First-principles data

BiSbTe3, nanosheet, +0.75% biaxial strain in its plane by HSE06@PBE => ionization energy 5.37 eV
HgGeS2, nanosheet by HSE06 (remark: doubtful) => ionization energy 6.26 eV
WMoS3Se, sheet by LDA (remark: doubtful) => ionization energy 6.13 eV
BiSbSe2Te, nanosheet by PBE => ionization energy 5.66 eV
ordered PbS0.5Se0.5, nanosheet, +2% uniaxial strain along a shortest lattice vector by LDA (remark: doubtful) => ionization energy 4.57 eV
MoSSe, nanosheet by rSCAN (remark: doubtful) => ionization energy 6.27 eV
GaSbSe3, nanosheet by HSEsol (remark: doubtful) => ionization energy 5.87 eV
GaS, sheet by HSE06@PBE => ionization energy 6.84 eV
SnAsSe, nanosheet by r2SCAN+rVV10 => ionization energy 6.08 eV
SnS, sheet by PBE => ionization energy 4.63 eV
GaTe, nanosheet by LDA => ionization energy 5.46 eV
Sc2Te3, nanosheet by PBEsol => ionization energy 5.21 eV
SnGeHf2O6, nanosheet by PBEsol (remark: doubtful) => ionization energy 5.90 eV
Sb2O3, nanosheet by PBEsol+D3(BJ) => ionization energy 5.68 eV
BiOI, sheet, +1% uniaxial strain along a shortest lattice vector by RPBE => ionization energy 6.14 eV
Sn2GeCdO4, nanosheet by HSE06@PBE (remark: doubtful) => ionization energy 5.14 eV
GaIn3Se3S, nanosheet, -1.5% biaxial strain in its plane by PBE (remark: doubtful) => ionization energy 5.97 eV
SnTiHf4S12, nanosheet by PBEsol => ionization energy 6.29 eV
ordered W0.5Mo0.5S2, nanosheet by PBE0@PBE => ionization energy 6.43 eV
Sn2ZrS6, nanosheet, on the lattice of TiSn2S6 by LAK => ionization energy 6.99 eV
Ga4In2Se3S3, nanosheet, +6% uniaxial strain along a shortest lattice vector, other dimensions held by PBEsol (remark: doubtful) => ionization energy 5.88 eV
MoW3S2Se6, sheet by PW91 (remark: doubtful) => ionization energy 5.19 eV
SnO, nanosheet, +1.5% uniaxial strain in its plane, at right angles to a shortest lattice vector by LDA => ionization energy 5.58 eV
TiBr2, nanosheet, +1.2% uniaxial strain along a shortest lattice vector by PBEsol => ionization energy 4.31 eV
CoCl2, nanosheet by PBE+U => ionization energy 7.42 eV
PbO, sheet by rSCAN => ionization energy 5.02 eV
ordered GeSe0.5Te0.5, nanosheet, -1% uniaxial strain in its plane, at right angles to a shortest lattice vector by LDA => ionization energy 4.48 eV
CdI2, sheet by LDA => ionization energy 6.60 eV
Sc2BiSbSe4Te2, sheet, -1% biaxial strain in its plane by r2SCAN (remark: doubtful) => ionization energy 4.59 eV
CrCl3, sheet, +3% biaxial strain in its plane by HSE06 => ionization energy 8.51 eV
AsP, sheet, +0.75% biaxial strain in its plane by PBEsol => ionization energy 4.63 eV
CuInP2Se6, sheet, -2% uniaxial strain along a shortest lattice vector by r2SCAN (remark: doubtful: the cell may not be fully relaxed) => ionization energy 5.07 eV